crystal	symmetry	functional	result
CsBa4Sr2TiRu4O18	P-3m1	r²SCAN+rVV10	average volume per atom 15.2 Å³ per atom
Gd2UO6	P-3m1	DFT (r2SCAN)	mass density 9.09 g/cm^3; energy above the convex hull of competing phases 10 meV atom⁻¹; atomization energy per atom 7.06 eV atom⁻¹